First-principles data

[PBEsol ΔSCF on r2SCAN+rVV10 geometries] amorphous SiO2 surface with Si-CH3 species at an areal density of 4.1 nm⁻², N atom (in a molecule with no bond to the surface; bonded to 2 C) of intact adsorbed imidazole, coverage 0.69 × 10¹⁴ cm⁻² (remark: not checked against measurements; one small patch, and a learned potential made the glass): core-level N 1s binding-energy shift (relative to N bonded to 2 C in gaseous imidazole) = -1.36 eV
[r2SCAN meta-GGA] V_O near the a-Al2O3/a-In3GaZn2O8 interface, d_int = 5.2 Å (in a-Al2O3, from interface #1) (remark: one site in one model; one charge is only metastable; a nearby site is lower; a lower state of another sort isn't counted; a lower structure may be missing; the same calculation in HSE06 missed its lab check): Fermi level above the amorphous In3GaZn2O8 VBM at which charge states +2 and +1 have equal formation energy = 2.94 eV, Fermi level above the amorphous In3GaZn2O8 VBM at which charge states +2 and 0 have equal formation energy = 2.64 eV
[r2SCAN meta-GGA] InGaZnO4 (amorphous, quench rate = 3 K/ps), O atom (bonded to 1 In, 1 Ga and 2 Zn; 3.49 Å from the defect) at interstitial H (charge -1; as a hydroxyl; nearest metals Ga at 2.4 Å, In at 2.5 Å, In at 2.8 Å, In at 3.2 Å and Zn at 3.3 Å) (remark: not checked against measurements; a learned potential made the glass; it may ionize in a larger cell; metals trap two of the electrons, and in HSE06 such forms are almost never as stable as charge +1; includes a lasting rearrangement of the glass; without the cell's charged background, about 0.2 eV higher per unit of positive charge; with the core hole its sign may differ): initial-state ΔBE(O 1s) vs. the O mean in the defect-free film = -0.36 eV, initial-state chemical shift of the O 1s XPS binding energy from the same atom's defect-free value = -0.26 eV
[B3LYP-D4/C-PCM with no outer waters] aqueous [Sr(SO4)(H2O)7] complex, dodecahedral, singlet, ligand bound by 1 sulfuryl O; ligand, in any protonation state: sulfate: highest harmonic vibrational frequency = 3851 cm⁻¹
[PBEsol on r2SCAN+rVV10 geometries] a shorted capacitor of wurtzite ZnO (0001) between Ta-ended TaN(111) electrodes, 8 cation planes thick, rock-salt TaN strained to fit the film, single domain (remark: the same calculation in HSE06 missed its lab check; an interface reacted; sensitive to the k-mesh; carriers spilled into the film in r2SCAN+rVV10, so barriers and fields reflect a pinned band edge, not the interface): Φn (P pointing away from the interface) = -0.48 eV, Schottky barrier for electrons ΦBn (P toward the contact) = -0.50 eV, hole Schottky barrier height with polarization pointing away from the interface = 1.19 eV, hole barrier height for polarization directed toward the interface = 1.21 eV
[harmonic transition-state theory on rev-vdW-DF2] reaction Al(C2H5)* → Al* + C2H5* on Al-terminated RuAl(100) (remark: this method missed its lab check on barriers): log₁₀ of the forward rate constant kf (s⁻¹) at 200 °C = 10.9, log₁₀ of the forward rate constant kf (s⁻¹) at 300 °C = 11.1, log₁₀ of the forward rate constant kf (s⁻¹) at 400 °C = 11.3, log₁₀(k_−1/s⁻¹), reverse step, per site with θ = 1 for each reacting adsorbate, T = 300 °C = 9.2
[PBEsol on r2SCAN+rVV10 geometries] unsupported (001) nanosheet comprising 8 cationic layers of orthorhombic Pca21-Hf0.5Zr0.5O2, polar c axis, alternating Hf and Zr planes, 2 H2O adsorbed on each surface per 26 Å² cell, surfaces labeled by the as-cut polarization (remark: not checked against measurements; the film left that phase as it relaxed, and what it became depends on the search; sensitive to the arrangement of H): vacuum level difference between the polar faces (positive minus negative) = 0.00 eV
[r2SCAN+rVV10 on rev-vdW-DF2 geometries] one Zn atom on free-standing monolayer 1H-TaS2 with two S vacancies, one in each face and as close as they can be (remark: not checked against measurements; noisy, as this method makes the sheet falsely magnetic): through-sheet diffusion barrier from where the atom lands = 1.27 eV
[RPBE//rev-vdW-DF2] elementary step CHNH* + * → CNH* + H* on Mo(111) (remark: not checked against measurements): energy change of the surface reaction, each species adsorbed on its own = -0.43 eV
[scalar-relativistic MP2] isolated neutral Cr–Cr atom pair, lowest electronic state found, unrestricted calculation (remark: less sure, as one determinant describes the pair poorly; unlike r2SCAN's): 2M_S at R = 1.4 Å = 2
[r2SCAN ΔSCF on r2SCAN+rVV10 geometries] adsorbate-free Co(0001), C atom (bonded to H and 2 C, and to Co of the surface; C-C 1.43 to 1.44 Å, C-surface Co 2.39 Å) of intact adsorbed aniline, coverage 1.19 × 10¹⁴ cm⁻² (remark: not checked against measurements): C 1s XPS chemical shift, vacuum-referenced by adding the adsorbate-free surface's work function, with respect to C bound to H and 2 C in gas-phase aniline (1.39 and 1.39 Å from its heavy neighbours) = -0.30 eV, initial-state part of the C 1s shift (relative to C bonded to H and 2 C in gaseous aniline, 1.39 and 1.39 Å from its heavy neighbours, after adding the adsorbate-free surface's work function) = 2.70 eV, final-state (screening) part of the C 1s shift (relative to C bonded to H and 2 C in gaseous aniline, 1.39 and 1.39 Å from its heavy neighbours, after adding the adsorbate-free surface's work function) = -3.00 eV
[PBEsol (partly with r2SCAN force constants) + T-matrix and Boltzmann transport] monoclinic HfO2 (P21/c), As on O's site, threefold O site, charge -1, As relaxed off the site, no free-carrier scattering, averaged over directions (remark: the same calculation in r2SCAN missed its lab check on dopants that give free carriers; the defect's scattering is probably a little low; the host's anharmonic force constants fit less well than usual): defect concentration for a 10% reduction in lattice thermal conductivity at 300 K = 2.4e+19 per cm³, defect concentration for a 50% reduction in lattice thermal conductivity at 300 K = 3.8e+20 per cm³
[HSE06 on r2SCAN+rVV10 geometries] antipolar Pbca phase of ZrO2 with Lu and Nb substituted on 6.25% and 6.25% of the cation sites, respectively, cell and ions relaxed to zero stress, single Zr28Lu2Nb2O64 SQS cell (remark: not checked against measurements): calculated E_gap (counting any defect levels) = 4.7 eV
[rev-vdW-DF2] the reaction SiH3Cl* → SiH3* + Cl* on Si-terminated hexagonal MoSi2(10-11) (remark: this method missed its lab check; the saddle is mainly another motion than the bond's breaking; further bonds break past the saddle): transition-state energy relative to the adsorbed reactant = 0.22 eV, TS energy vs. gas-phase reactant = -0.13 eV
[LAK on r2SCAN geometries] a-In-Zn-O (cation ratio In:Zn = 1:5), O atom (bonded to 1 In and 2 Zn; 2.77 Å from the defect) at an O vacancy holding one H (charge -1; as H on metal; the missing O was bonded to 3 In; nearest metals In at 2.1 Å, In at 2.1 Å, In at 2.3 Å, In at 3.5 Å and Zn at 3.5 Å) (remark: such values missed their lab check; a learned potential made the glass; it may ionize in a larger cell; metals trap two of the electrons, and in HSE06 such forms are almost never as stable as charge +1): C_Q (e²qQ/h) of ¹⁷O = 3.97 MHz
[r2SCAN meta-GGA] added Sb atom in organosilicate glass (SiCOH), methyl-to-silicon ratio 2:3, net charge +1, Fermi energy at midgap, cell average over ground-state sites (remark: not checked against measurements; the glass is a bond-switching model): insertion energy relative to bulk Sb = 2.79 eV, solution energy with a gas-phase Sb atom as reference = 0.25 eV
[PBE0-D3(BJ)//ωB97X-D3(BJ)] gas-phase dissociative electron attachment e⁻ + SnMe(NMe2) → SnMe + NMe2⁻ (remark: not checked against measurements): minimum energy thermochemically required for the reaction at 0 K = 2.21 eV
[PBEsol ΔSCF on r2SCAN+rVV10 geometries] gaseous isopropoxodimethylindium (InMe2(OiPr)), In atom (bonded to O and 2 C), free gas-phase molecule (remark: its lab check passed, but lacked some of these elements; its calibration, in a metal, may not carry over): EB(In 3d5/2) (E_vac = 0, calibrated to one experimental line) = 450.68 eV
[HSE06 hybrid DFT] oxygen vacancy near the interface of silicon (001) with Si4O5N2, site in the amorphous Si4O5N2 film, 1.3 Å off interface 2, CN = 2 (Si) (remark: one site in one model; one charge is only metastable; this method missed its lab check): ε(+2/+1) − E_VBM, Si = -0.03 eV, (+2/+1) charge transition level below the CBM of Si = 1.16 eV, Fermi level above the amorphous Si4O5N2 VBM at which charge states +2 and +1 have equal formation energy = 2.22 eV, conduction band minimum of amorphous Si4O5N2 minus the (+2/+1) charge transition level = 3.78 eV, ε(+2/0) − E_VBM, Si = -0.85 eV, (+2/0) charge transition level below the CBM of Si = 1.97 eV
[a collision-limit estimate on ωB97M-V//PBE0-D3(BJ)] gas-phase reaction ZrF3(OH) → ZrF3 + OH (remark: not checked against measurements): upper bound on log10(k∞/s⁻¹) at 200 °C = -42.0, upper bound on log10(k∞/s⁻¹) at 300 °C = -31.7, upper bound on log10(k∞/s⁻¹) at 400 °C = -24.5
[transition-state theory on optB88-vdW//r2SCAN+rVV10] H/Si(110) (1 H on each first-layer Si), PH3 adsorbed, 1.25 nm² supercell (remark: not checked against measurements): decadic logarithm of the molecular desorption rate constant in s⁻¹ at 150 °C = 12.2, decadic logarithm of the molecular desorption rate constant in s⁻¹ at 250 °C = 12.5, decadic logarithm of the molecular desorption rate constant in s⁻¹ at 350 °C = 12.6, decadic logarithm of the molecular desorption rate constant in s⁻¹ at 450 °C = 12.7
[HSE06 + one-dimensional multiphonon theory] wurtzite GaN, complex formed by a N vacancy and Si at the Ga position, M_tot = 1 μ_B at q = +3, M_tot = 0 μ_B at q = +2, metastable state at q = +2 (remark: one charge is never the lowest (negative U); the pair isn't bound at some charges; from an extrapolated curve; other routes probably dominate; such values missed their lab check badly, and real capture can be far faster): σn(T = 300 K) for direct multiphonon capture of an electron at a defect of charge +3 = 2.4e-21 cm², σn(T = 150 K) for direct multiphonon capture of an electron at a defect of charge +3 = 4.7e-23 cm², σn(T = 450 K) for direct multiphonon capture of an electron at a defect of charge +3 = 7e-20 cm², Cn (300 K, direct multiphonon capture, defect charge q = +3 before capture) = 6.3e-14 cm³/s, activation energy of the electron capture cross-section near 300 K, charge state +3 = 0.20 eV
[RPBE + dilute-defect thermodynamics] Mo5Si3 (I4/mcm, tetragonal), Si-rich by 0.2 at.% (remark: the same calculation in r2SCAN missed its lab check on diffusion in compounds): effective activation energy for Mo interstitial-mediated diffusion in the basal plane at 300 °C (formation + migration) = 6.98 eV, effective activation energy for Si interstitial-mediated diffusion in the basal plane at 300 °C (formation + migration) = 4.87 eV
[harmonic transition-state theory on RPBE//rev-vdW-DF2] the reaction CH2NH2* → CH2NH* + H* on Si-terminated MnP-type RhSi(011) (axes b < a < c): log₁₀ of the forward rate constant kf (s⁻¹) at 200 °C = 4.7, log₁₀ of the forward rate constant kf (s⁻¹) at 300 °C = 6.1, log₁₀ of the forward rate constant kf (s⁻¹) at 400 °C = 7.1, log₁₀(k_−1/s⁻¹), reverse step, per site with θ = 1 for each reacting adsorbate, T = 300 °C = 7.2
[r2SCAN meta-GGA] adatom of nickel on the CsCl-type NiAl(211) surface terminated by both Al and Ni atoms, unreconstructed (remark: not checked against measurements; its lowest form is Ni on Al's site plus Al adatom; uses lower magnetic states in which it wasn't relaxed): E_f^eff at 300 °C (relative to stoichiometric bulk) = 0.56 eV
[ωB97M-V without VV10//ωB97X-D3(BJ)] gaseous AlH2(NCO), name: dihydrido(isocyanato)aluminium: electric dipole moment = 2.16 D
[LAK on r2SCAN geometries] non-crystalline In2O3, In atom (with a share of the trapped electrons; neighbours O at 2.12, 2.19, 2.21 and 2.30 Å; nearest metal In at 2.99 Å; 3.92 Å from the defect) at interstitial H (charge -1; as a hydroxyl; nearest metals In at 2.6 Å, In at 2.7 Å, In at 2.7 Å, In at 3.2 Å and In at 3.2 Å) (remark: such values missed their lab check, which had only other elements; a learned potential made the glass; it may ionize in a larger cell; metals trap two of the electrons, and in HSE06 such forms are almost never as stable as charge +1; includes a lasting rearrangement of the glass): ¹¹⁵In C_Q = 159 MHz, η (EFG) = 0.88
[optB88-vdW//r2SCAN+rVV10] clean tungsten (110) surface, reaction MoO2Cl2 → MoO2Cl* + Cl* at a full inhibitor layer of butanal (bound by butanal → C4H7O* + ½ H2; 4.0 per nm²), less one molecule per cell,, 1.48 nm² supercell (remark: not checked against measurements; an unconfirmed saddle): ETS relative to the separated reactants = -3.60 eV, transition-state energy relative to the adsorbed state = 0.14 eV
[a collision-limit estimate on CCSD(T)//PBE0-D3(BJ)] gas-phase reaction InCl2(OMe) → InCl2 + OMe (remark: not checked against measurements): upper bound on log10(k∞/s⁻¹) at 200 °C = -13.5, upper bound on log10(k∞/s⁻¹) at 300 °C = -7.9, upper bound on log10(k∞/s⁻¹) at 400 °C = -4.0
[rev-vdW-DF2//r2SCAN+rVV10] adatom-bearing Ru(0001), reaction Ru(CO)5* → Ru(CO)5(g) at the added Ru atom (originally bonded to 3 Ru), 1.57 nm² surface cell (remark: not checked against measurements; a state may be metastable; its electronic state is in doubt): desorption energy (E_des) of the etch product = 3.03 eV
[r2SCAN+rVV10] Si0.5Ge0.5(100), with OH on each dimer's Si and H on its Ge, on alternate sides of the row, etch step (*Ge)2(*GeH)Si(OH) + HCl(g) → (*Ge)2(*GeH)SiCl + H2O(g) (HCl replacing OH), at the Si that starts bonded to O at 1.66, Ge at 2.39, Ge at 2.39 and Ge at 2.46 Å, whose 1.66 Å bond breaks, 1.22 nm² cell (remark: its k-points omit Γ, so the gap may be too wide; one random arrangement of the alloy): vacuum-aligned lowest unoccupied level of the product slab, free of gaseous products = -3.39 eV
[LAK on r2SCAN geometries] non-crystalline Ga2O3, Ga atom (neighbours O at 1.87, 1.88 and 1.90 Å; nearest metal Ga at 2.99 Å; 1.87 Å from the defect) with the most spin in its sphere at an O vacancy (charge +1; the missing O was bonded to 3 Ga; nearest metals Ga at 1.9 Å, Ga at 2.2 Å, Ga at 2.3 Å, Ga at 3.3 Å and Ga at 3.4 Å) (remark: a learned potential made the glass; this form is never the stable one in HSE06): s-orbital spin population in the atom's PAW sphere = 0.161 electrons, p component of the local spin magnetization in the PAW sphere = 0.121 electrons, d-projected spin population within the atomic PAW sphere = 0.004 electrons